First-principles data

Within HSE06 hybrid DFT, InTa3O8 (space group Cm) is found to have a net magnetic moment μ of 0.00 μB/atom.
Within r2SCAN meta-GGA, orthorhombic BiLiO2 (space group Iba2) is found to have a bulk modulus K of 30 GPa.
tetragonal SnZnNa2Se4 (space group I-42m) was studied in r2SCAN meta-GGA, where its E_form equals -0.88 eV/atom.
Within r2SCAN meta-GGA, MnNiAs (space group F-43m) is found to have an average volume per atom of 14.7 Å^3/atom.
Within HSE06 hybrid DFT, tetragonal GaCuSi2As4 (space group I-4) is found to have a calculated smallest valence-to-conduction band separation at the same k-point of 1.29 eV, a mass density of 4.80 g/cm^3 and an E_compound − E_competing phases of -16 meV atom⁻¹.
Within r2SCAN meta-GGA, a (102)-oriented surface of tetragonal Cr3Li8Si6F6 (space group I4/mmm) (remark: perhaps lowered by a distortion) is found to have a surface energy γ of 1.32 J m⁻².
Within r2SCAN meta-GGA, Na2Si2O5 (space group Pbcn) is found to have a calculated E_gap of 5.18 eV.
Within r2SCAN meta-GGA, rhombohedral SnNa2GeI3Br3 (space group R3) is found to have an electronic part of the relative permittivity at the r²SCAN level of 4.57.
monoclinic Zr4S5 (space group C2/m) was studied in r2SCAN meta-GGA, where its E_form equals -1.78 eV/atom.
The (121) surface of Sn4Sb (space group I41/a) was studied in r2SCAN meta-GGA, where its surface energy γ equals 0.27 J m⁻².
Within r²SCAN+rVV10, RbK2Bi2InS6 (space group P-3m1) is found to have a mass density of 4.70 g/cm^3, an E_compound − E_competing phases of 26 meV atom⁻¹ and a cohesive energy of the solid of 3.41 eV/atom.
Within r2SCAN meta-GGA, tetragonal InCd (space group I41md) is found to have an average interband ε2 from 800 to 2500 nm of 68.8, a spectrally averaged (700–1350 nm) volume-normalised absorption of a small nanosphere in water of 1.7 μm² per μm³ and a spectrally averaged (400–700 nm) volume-normalised absorption of a small nanosphere in water of 5.7 μm² per μm³.